DFT results

We ran DFT-r2SCAN on the (110) surface of chalcopyrite CuBSe2 (I-42d) (7.4 Å film) and found that its surface energy γ is 0.29 J m-2.

When the YGeS(101) surface (P4/nmm, no. 129) (10.3 Å film) is calculated with DFT-HSE06 (remark: doubtful: it includes the strain energy of another functional's geometry), the surface energy γ is 0.84 J m-2.

When the TiTaO4(010) surface (P2/c, no. 13) (5.6 Å film) is calculated with DFT-HSE06 (remark: doubtful: it includes the strain energy of another functional's geometry), the surface energy γ is 0.80 J m-2.

We ran PET-MAD-S 1.6 (machine-learned potential) on the MgHg3S3Se(11-20) surface (R3m, no. 160) (8.3 Å film) and found that its surface energy γ is 0.29 J m-2.

When the (10-10) surface of NbCrP (P-62m) (5.5 Å film) is calculated with DFT-PBEsol, the surface energy γ is 2.75 J m-2.

When the Y3RhGa3Sn2(10-10) surface (P-62m, no. 189) (12.4 Å film) is calculated with N12 (remark: doubtful: it includes the strain energy of another functional's geometry), the surface energy γ is 1.05 J m-2.

We ran DFT-PBEsol on the (010) surface of NbCoAs (Pnma) (7.4 Å film) and found that its surface energy γ is 2.33 J m-2.

When the Ti5Co6Zn(001) surface (Immm, no. 71) (18.6 Å film) is calculated with DFT-PBEsol, the surface energy γ is 2.27 J m-2.

When the BaHAt(100) surface (P4/nmm, no. 129) (7.1 Å film) is calculated with PET-MAD-S 1.6 (machine-learned potential), the surface energy γ is 0.37 J m-2.

When the Sc2Se3(100) surface (P2_1/m, no. 11) (13.0 Å film) is calculated with DFT-r2SCAN, the surface energy γ is 0.67 J m-2.

When the (11-20) surface of Zr4AsN2S (P-6m2) (8.4 Å film) is calculated with DFT-HSE06 (remark: doubtful: it includes the strain energy of another functional's geometry), the surface energy γ is 1.77 J m-2.

When the Ir8Pt(101) surface (I4/mmm, no. 139) (13.9 Å film) is calculated with DFT-HSE06 (remark: doubtful: it includes the strain energy of another functional's geometry), the surface energy γ is 3.15 J m-2.

We ran r2SCAN+SOC on the TaNbMo2(010) surface (Cmm2, no. 35) (4.6 Å film) (remark: doubtful: it includes the strain energy of another functional's geometry) and found that its surface energy γ is 2.71 J m-2.

When the ZrAgAl(110) surface (I4mm, no. 107) (10.7 Å film) is calculated with DFT-r2SCAN, the surface energy γ is 1.52 J m-2.

We ran DFT-PBEsol on the CoPd2(010) surface (Immm, no. 71) (9.2 Å film) and found that its surface energy γ is 2.20 J m-2.

We ran PET-OMat-S (machine-learned potential) on the Ca3AuIn3Ge2(10-10) surface (P-62m, no. 189) (19.0 Å film) and found that its surface energy γ is 0.73 J m-2.